- P substituting for Al at the coincidence interface of NiAl(110) with Si-terminated 3C-SiC(111), most stable site, one solute atom per 1.16 nm², matched at 10:14 surface cells, rotated by 10.9°, SiC strained by 1.4% and -0.6%: r2SCAN (remark: an idealized interface, with no sites tried inside the SiC) solute-to-nearest-Ni distance for the P solute 2.30 Å, solute-to-nearest-Si distance for the P solute 2.35 Å, solute-to-nearest-Al distance for the P solute 2.87 Å, q$_{Bader}$ of the P solute -0.91 e, Hirshfeld magnetic moment of the phosphorus solute 0.00 μB, Voronoi volume of the P solute 12.6 Å³